Calculated properties

Compound, Space group, System, Functional, Remark, Result
In4AlN5, Cm, "(010) surface, 6.9 Å film", r2SCAN+D3(BJ), -, surface energy 1.80 J/m²
InAg₈Au₂, No. 12, "(110)-oriented surface, 7.9 Å thick layer", DFT (PBEsol), -, E_vac − E_F 4.36 eV
SrCd2Ge2, I4/mmm, "(100) surface, 4.5 Å film", r2SCAN meta-GGA, -, density of states within about 0.2 eV of the Fermi energy 0.372 states/eV per atom
In₃N₂P, No. 146, "neutral P vacancy (V_P) (site 1 of 2), 24-atom supercell, elemental reference states", HSE06 hybrid DFT, doubtful: it includes the strain energy of another functional's geometry, defect formation energy 1.90 eV
PtNa₂Se₂, No. 36, "(100)-oriented surface, 7.4 Å thick layer", DFT (PBEsol), -, ionization potential (IP) 4.03 eV
BaCu2Sb2Se6, P-1, "(010) surface, 13.6 Å film", DFT (PBEsol), -, surface energy 0.10 J/m²
CoRuSc₄, No. 97, "(100)-oriented surface, 6.3 Å thick layer", HSE06 hybrid DFT, -, E_vac − E_F 2.74 eV
Co₁₁Ir₃, No. 187, -, MACE-MPA-0 (machine-learned potential), -, E_form 0.05 eV atom⁻¹
Sn₇Ru₂La₃, No. 10, "Pb atom occupying a Sn lattice site (Pb_Sn) (site 3 of 4), substitution level 1/14", HSE06 hybrid DFT, -, density of states within about 0.4 eV of the Fermi energy 0.488 states/eV per atom
ZrSSe, No. 36, -, rVV10, -, shear modulus (VRH average) 19.43 GPa; VRH Young's modulus 49.50 GPa; Poisson's ratio (Voigt–Reuss–Hill average) 0.274
IrLaSbO, No. 129, "(100)-oriented surface, 10.5 Å thick layer", DFT-LDA, -, calculated E_gap 0.00 eV
Ba2ZrPdO6, Fm-3m, "neutral Zr vacancy, 40-atom cell", DFT-LDA, -, total spin magnetic moment of the cell 4.004 Bohr magnetons; largest local spin magnetic moment μ_spin 0.360 Bohr magnetons
2H-CuScO₂, -, "Ge atom occupying an O lattice site (Ge_O), substitution level 1/16", MACE-MPA-0 (machine-learned potential), -, substitution energy 6.30 eV
YRhPO, P4/nmm, "(100) surface, 5.9 Å film", DFT (PBEsol), -, calculated E_gap 0.00 eV
Al₂B₂P₃As, No. 156, "(112̄0)-oriented surface, 8.8 Å thick layer", N12, doubtful: it includes the strain energy of another functional's geometry, surface energy 0.29 J/m²
NbRu2Fe, P4/mmm, "(110) surface, 11.0 Å film", LDA (VWN), -, density of states within about 0.2 eV of the Fermi energy 1.015 states/eV per atom; spin polarisation near the Fermi level -9.42 %; largest local spin magnetic moment μ_spin 2.913 Bohr magnetons
Zn₂PdY₃, No. 123, "(110)-oriented surface, 5.0 Å thick layer", r2SCAN+SOC, -, density of states within about 0.2 eV of the Fermi energy 1.114 states/eV per atom
Cd₄MgS₅, No. 119, "I atom occupying a S lattice site (I_S) (site 2 of 3), substitution level 1/15", DFT (PBEsol), -, calculated maximum bandgap in the neighbourhood of the Fermi energy 1.298 eV; calculated energy gap between occupied and unoccupied states 0.000 eV
LaNiO3, R-3c, "V substituting for Ni, 1 in 8", HSE12, doubtful, total spin magnetic moment of the cell 3 Bohr magnetons; largest local spin magnetic moment μ_spin 1.689 Bohr magnetons
beta-lithium iron phosphate, -, -, r2SCAN+rVV10, -, calculated maximum bandgap in the neighbourhood of the Fermi energy 0.532 eV; calculated energy gap between occupied and unoccupied states 0.503 eV
NbCrP, P-62m, "(10-10) surface, 5.5 Å film", PBEsol+DMFT, -, calculated E_gap 0.00 eV
tristrontium dibismuthide (Sr₃Bi₂), No. 167, "neutral Xe interstitial (Xeᵢ), supercell size: 30 atoms, chemical potential limit: Bi-rich", r2SCAN+rVV10, doubtful: it includes the strain energy of another functional's geometry, defect formation energy 1.28 eV
TaSc₈, No. 139, "neutral H interstitial (Hᵢ), 27-atom supercell", HSE06 hybrid DFT, -, density of states within about 0.4 eV of the Fermi energy 0.962 states/eV per atom
BiIn₂IrO₈, No. 65, -, mBEEF, not the ground state; doubtful: it includes the strain energy of another functional's geometry, E_form -1.24 eV atom⁻¹